First-principles data

Crystal & Symmetry & Functional & Result \\
\hline
NbP & P-6m2 & r²SCAN & real part of the dielectric function at 633 nm 10; absorptive part ε2 of the complex permittivity for 633 nm light 23 \\
DyI2Cl & C2/m & r2SCAN+rVV10 & in-plane effective electron mass m*e,∥ 1.2 m_0; electron density-of-states effective mass 2.7 m_0; Nc at 300 K 1.1e+20 per cm³; spacing of the two lowest CBs 0.06 eV; mh* 1.1 m_0; hole eff. mass (in-plane) 1.4 m_0 \\
SrPd2GeSi & I4mm & r²SCAN & reflectance at 450 nm 30 %; reflectance at 550 nm 52 %; reflectance at 633 nm 61 %; reflectance at 650 nm 59 % \\
Cu5Pt6W & Cmmm & r²SCAN & g(EF) 0.48 per eV per atom \\